Simulation summary

DFT (r2SCAN) gives Sr2ScAlO5 (Ima2) (at 600 K) a κL along a of 1.6 W/(m K), a lattice thermal conductivity κl in the b direction of 1.8 W/(m K) and a c-axis phonon thermal conductivity kph of 2.2 W/(m K).